Calculated properties

reaction Ru(C6H6)* + O* → Ru(cyclo[CCHCHCHCHCH])* + OH* on Ru(10-11)
functional: harmonic transition-state theory on optB88-vdW//rev-vdW-DF2
remark: the same calculation in rev-vdW-DF2 missed its lab check on barriers
log10 k_fwd (s⁻¹ per site, unit coverages) at 200 °C: -2.1
log10 k_fwd (s⁻¹ per site, unit coverages) at 300 °C: 0.7
log10 k_fwd (s⁻¹ per site, unit coverages) at 400 °C: 2.7
log₁₀(k_−1/s⁻¹), reverse step, per site with θ = 1 for each reacting adsorbate, T = 300 °C: 3.1

reaction Ti(CH3CH(CH3)O)(NH)* → Ti(CH3CH(CH3)O)N* + H* on N/Ti-terminated TiN(100)
functional: harmonic transition-state theory on r2SCAN+rVV10//rev-vdW-DF2
remark: the same calculation in rev-vdW-DF2 missed its lab check on barriers; the barrier may be too low, as DFT didn't follow the whole path
200 °C forward rate constant, log10(k/s⁻¹): 3.2
300 °C forward rate constant, log10(k/s⁻¹): 4.8
400 °C forward rate constant, log10(k/s⁻¹): 6.0
log₁₀(k_−1/s⁻¹), reverse step, per site with θ = 1 for each reacting adsorbate, T = 300 °C: 11.8

reaction Rh(acac)(cod)* → Rh(cyclo[CH2CH2CHCHCH2CHCHCH])(acac)* + H* on Rh(111) precovered with 1.3 acac per nm², 1.57 nm² cell, acac: acetylacetonate, cod: 1,5-cyclooctadiene
functional: harmonic transition-state theory on rev-vdW-DF2
remark: this method missed its lab check on clean surfaces' barriers; may be too fast, as any rise to the separated fragments isn't counted
200 °C forward rate constant, log10(k/s⁻¹): 6.0
300 °C forward rate constant, log10(k/s⁻¹): 7.2
400 °C forward rate constant, log10(k/s⁻¹): 8.0

elementary step *N2H4 → 2 *NH2 on Mo(110) in the presence of 1.7 preadsorbed (CH3)3CN species per nm², supercell area of 1.75 nm²
functional: harmonic transition-state theory on r2SCAN+rVV10//rev-vdW-DF2
remark: the same calculation in rev-vdW-DF2 missed its lab check on clean surfaces' barriers
200 °C forward rate constant, log10(k/s⁻¹): 10.7
300 °C forward rate constant, log10(k/s⁻¹): 11.2
400 °C forward rate constant, log10(k/s⁻¹): 11.6
log₁₀(k_−1/s⁻¹), reverse step, per site with θ = 1 for each reacting adsorbate, T = 300 °C: -15.3

decomposition of surface-bound CH2CHCCH2 to surface-bound CH2CHCCH and hydrogen adatom on Ir(211)
functional: harmonic transition-state theory on r2SCAN+rVV10//rev-vdW-DF2
remark: the same calculation in rev-vdW-DF2 missed its lab check on barriers
200 °C forward rate constant, log10(k/s⁻¹): 10.0
300 °C forward rate constant, log10(k/s⁻¹): 10.5
400 °C forward rate constant, log10(k/s⁻¹): 10.8
log₁₀(k_−1/s⁻¹), reverse step, per site with θ = 1 for each reacting adsorbate, T = 300 °C: 3.6

I atom transfer from adsorbed SiI3CH3 to the Si-terminated (112) surface of tetragonal MoSi2, leaving SiI2CH3*
functional: harmonic transition-state theory on r2SCAN+rVV10//rev-vdW-DF2
remark: the same calculation in rev-vdW-DF2 missed its lab check on barriers
200 °C forward rate constant, log10(k/s⁻¹): 8.4
300 °C forward rate constant, log10(k/s⁻¹): 9.3
400 °C forward rate constant, log10(k/s⁻¹): 9.9
log₁₀(k_−1/s⁻¹), reverse step, per site with θ = 1 for each reacting adsorbate, T = 300 °C: -5.0
log10 of the reaction probability per gas-surface collision at 300 °C: -1.6

the reaction SiHCH3* → CH3* + SiH* on Cu(111)
functional: harmonic transition-state theory on rev-vdW-DF2
remark: this method missed its lab check on barriers
200 °C forward rate constant, log10(k/s⁻¹): 0.3
300 °C forward rate constant, log10(k/s⁻¹): 2.5
400 °C forward rate constant, log10(k/s⁻¹): 4.1
log₁₀(k_−1/s⁻¹), reverse step, per site with θ = 1 for each reacting adsorbate, T = 300 °C: 9.7

reaction Pt(acac)* → Pt* + acac* on Si-terminated PtSi(011) (axes b < a < c), acac: acetylacetonate
functional: harmonic transition-state theory on rev-vdW-DF2
remark: this method missed its lab check on barriers
200 °C forward rate constant, log10(k/s⁻¹): 7.5
300 °C forward rate constant, log10(k/s⁻¹): 8.5
400 °C forward rate constant, log10(k/s⁻¹): 9.2
log₁₀(k_−1/s⁻¹), reverse step, per site with θ = 1 for each reacting adsorbate, T = 300 °C: 10.9

the reaction CH3C(CH)NH2* → CH3C(C)NH2* + H* on Co(0001)
functional: harmonic transition-state theory on optB88-vdW//rev-vdW-DF2
remark: the same calculation in rev-vdW-DF2 missed its lab check on barriers
200 °C forward rate constant, log10(k/s⁻¹): 9.1
300 °C forward rate constant, log10(k/s⁻¹): 9.9
400 °C forward rate constant, log10(k/s⁻¹): 10.4
log₁₀(k_−1/s⁻¹), reverse step, per site with θ = 1 for each reacting adsorbate, T = 300 °C: 8.5

reaction Co(Cp)* → Co(cyclo[CCHCHCHCH])* + H* on Co/Si-terminated CoSi(100)
functional: harmonic transition-state theory on rev-vdW-DF2
remark: this method missed its lab check on barriers
200 °C forward rate constant, log10(k/s⁻¹): 4.4
300 °C forward rate constant, log10(k/s⁻¹): 5.8
400 °C forward rate constant, log10(k/s⁻¹): 6.8
log₁₀(k_−1/s⁻¹), reverse step, per site with θ = 1 for each reacting adsorbate, T = 300 °C: 11.0